Computed values

Palladium at the germanium position in zinc blende Ge0.5Si0.5 (F-43m) was studied in DFT-r2SCAN, where its unpaired electrons (charge +1) equals 1 and its local moment on the Pd atom (charge +1, in its PAW sphere) equals 0.17 μB.